## Au3AgIn5 [I-4m2]
DFT-PBEsol results
ΔE_f: -0.2 eV per atom